Simulation summary

Sn3SSe5 in P31m, No. 157 | r2SCAN+rVV10 | directional harmonic mean hole mass ⟨1/m_h*⟩⁻¹: 1.154 m_0
Cd4SeTe3 in Amm2, No. 38 | PBEsol+D3(BJ) (remark: doubtful: the gap is so narrow that the bands may be inverted) | directional harmonic mean hole mass ⟨1/m_h*⟩⁻¹: 0.121 m_0
Sb2SnTe3Se2 in P1 | r2SCAN+D3(BJ) | directional harmonic mean hole mass ⟨1/m_h*⟩⁻¹: 0.697 m_0 | mixing enthalpy with respect to P1 Sb2SnSe5 and P1 Sb2SnTe5: -12.14 meV atom⁻¹
AlSiO3 in P-31m, No. 162 | HSE06 | directional harmonic mean hole mass ⟨1/m_h*⟩⁻¹: 0.866 m_0
Te4Bi3AsCl4 in Cm | rev-vdW-DF2 | directional harmonic mean hole mass ⟨1/m_h*⟩⁻¹: 0.734 m_0
MgHfO3 in R-3 | TM (remark: doubtful) | directional harmonic mean hole mass ⟨1/m_h*⟩⁻¹: 2.096 m_0
Ga2BP2As in I-4m2 | PBEsol | directional harmonic mean hole mass ⟨1/m_h*⟩⁻¹: 0.204 m_0
Ga2SiSe in I-42d | optPBE-vdW | directional harmonic mean hole mass ⟨1/m_h*⟩⁻¹: 0.158 m_0
MgRaPH in P3m1, No. 156 | HSE06 | directional harmonic mean hole mass ⟨1/m_h*⟩⁻¹: 0.764 m_0
Sn3TiSc2Na2O12 in R3, No. 146 | r2SCAN (remark: doubtful) | directional harmonic mean hole mass ⟨1/m_h*⟩⁻¹: 4.732 m_0
Sr4SSe3 in P2/c, No. 13 | PBEsol | directional harmonic mean hole mass ⟨1/m_h*⟩⁻¹: 0.427 m_0 | VRH shear modulus G: 30.44 GPa | polycrystalline Young's modulus (Hill): 75.16 GPa | polycrystalline Poisson's ratio ν (Hill average): 0.234 | longitudinal wave velocity of the polycrystalline aggregate: 4.444 km/s
Ba2SrMg3O6 in C2 | PBEsol (remark: doubtful) | directional harmonic mean hole mass ⟨1/m_h*⟩⁻¹: 3.190 m_0
Pd2GeO6 in C2/m, No. 12 | r2SCAN+D3(BJ) | directional harmonic mean hole mass ⟨1/m_h*⟩⁻¹: 2.472 m_0
GaAlSi2O6 in P31m, No. 157 | TASK | directional harmonic mean hole mass ⟨1/m_h*⟩⁻¹: 0.788 m_0
CdAt2 in R-3m, No. 166, free-standing 2D crystal, 3-layer slab | PBEsol+D3 | directional harmonic mean hole mass ⟨1/m_h*⟩⁻¹: 0.536 m_0
SbAsN2O2 in P1, No. 1 | vdW-DF2 | directional harmonic mean hole mass ⟨1/m_h*⟩⁻¹: 2.164 m_0 | mixing enthalpy with respect to Cc SbNO and Cc AsNO: -9.152 meV atom⁻¹
tin lead oxide (Sn3PbO8) in Pm, No. 6 | MS0 | directional harmonic mean hole mass ⟨1/m_h*⟩⁻¹: 1.932 m_0
SrO4Cl2 in Ccce, No. 68, free-standing 2D crystal, 1-layer | rev-vdW-DF2 | directional harmonic mean hole mass ⟨1/m_h*⟩⁻¹: 3.283 m_0
Sc2SiGeO7 in P21, No. 4 | PBEsol | directional harmonic mean hole mass ⟨1/m_h*⟩⁻¹: 1.725 m_0 | mixing enthalpy with respect to P21/c Sc2Si2O7 and P21/c Sc2Ge2O7: 5.274 meV atom⁻¹
Be6SeS5 in P31m, No. 157 | r2SCAN+D3(BJ) | directional harmonic mean hole mass ⟨1/m_h*⟩⁻¹: 0.813 m_0 | VRH shear modulus G: 24.25 GPa | polycrystalline Young's modulus (Hill): 61.10 GPa | mixing enthalpy with respect to P-3m1 BeSe and P-3m1 BeS: 3.275 meV atom⁻¹ | polycrystalline Poisson's ratio ν (Hill average): 0.260
Ba2AsH in P4/nmm, No. 129 | PBEsol | directional harmonic mean hole mass ⟨1/m_h*⟩⁻¹: 0.336 m_0
LaCu4Sb3O4S2Se2 in I4mm, No. 107 | vdW-DF-cx (remark: doubtful: the gap is so narrow that the bands may be inverted) | directional harmonic mean hole mass ⟨1/m_h*⟩⁻¹: 0.665 m_0
indium gallium sulfide (InGaS2) in P63mc, No. 186, free-standing 2D crystal, 1-layer | vdW-DF-cx | directional harmonic mean hole mass ⟨1/m_h*⟩⁻¹: 3.554 m_0
rubidium nickel antimonide (Rb2NiSb2) in Cmcm, No. 63 | PBEsol+U (remark: doubtful) | directional harmonic mean hole mass ⟨1/m_h*⟩⁻¹: 1.167 m_0